First-principles data

A Ga atom (bonded to 4 O; 3.32 Å from the defect) at interstitial H (charge -1; as H on metal; nearest metals Zn at 1.6 Å, Zn at 1.9 Å, Zn at 2.6 Å, Zn at 2.8 Å and Zn at 2.9 Å) in amorphous In-Ga-Zn oxide (In:Ga:Zn = 1:1:4) was studied in LAK on r2SCAN geometries (remark: such values missed their lab check; a learned potential made the glass; usually not the lowest form at this charge; includes a lasting rearrangement of the glass), where its quadrupole coupling C_Q of ⁷¹Ga equals 23.3 MHz. Within r2SCAN+rVV10, tetrakis(ethylmethylamido)hafnium adsorbed on a full inhibitor layer of trimethoxy(propyl)silane (bound by Si(nPr)(OMe)3 + H* → SiC5H13O2* + CH4O; 2.5 per nm²) on amorphous HfO2 with 6.7 OH per nm² (1.19 nm² cell) (remark: one patch of a glass that a learned potential made) is found to have a shortest distance from the molecule's H to an inhibitor's H of 2.16 Å, a height of the precursor's Hf above the undisturbed layer's top heavy atom of 2.7 Å and a net Bader charge of the adsorbed molecule of 0.00 e. Sb replacing Si at the 90° Lomer dislocation in cubic silicon (space group Fd3̄m) (Burgers vector 1/2⟨110⟩, line along ⟨110⟩, glide plane (001), core structure: 5/7 ring, one defect per 15.4 Å of line) was studied in DFT (r2SCAN) (remark: the crystal between the cell's cores is strongly sheared), where its distance from Sb to its nearest atom (at the core, charge +1) equals 2.63 Å, its Löwdin charge of Sb (at the core, charge +1) equals 0.26 e, its distance of its best site from the core's centre (charge +1) equals 3.0 Å and its excess Voronoi volume of its best site in the clean core (charge +1) equals 20.7 %. The reaction Ta-O + H2 → Ta-H + H-O of one molecule with one Ta-O bond in amorphous Ta2O5 (at one 2.02 Å bond picked as typical, with the attacked Ta bonded to 6 O, and the leaving O to 2 Ta at an angle of 167° to the bond, at the transition state) was studied in r2SCAN+rVV10 (remark: a learned potential made the glass; reducing the cations instead may be far more favourable; the attacked bond doesn't fully break; a higher saddle may lie on the way), where its Bader charge of the attacked Ta equals 2.82 e, its Bader charge of the leaving O equals -1.22 e, its Bader charge of the molecule's attacking H equals -0.40 e and its Bader charge of the transferred H equals 0.64 e.